First-principles data

Within DFT-HSE06, an O–vacancy defect pair (O_N–V_B) in hexagonal BN (at the measured lattice, charge 0, spin 1, about C2v symmetry, nucleus: B with 3 N at 1.40 to 1.45 Å, 1.4 Å from the atom with the most spin, mean of 2 alike) (remark: in a test radical the isotropic part was over 25% off the all-electron value) is found to have an a_iso(¹¹B) of -6.35 MHz and a ¹¹B anisotropic hyperfine constant b (A∥ = a + 2b) of 3.56 MHz.